We ran RPBE on rutile tin(IV) oxide (ε_biax = +3% in the (001) plane) and found that its lowest optical phonon at the zone centre (negative if imaginary) is 130.7 cm⁻¹.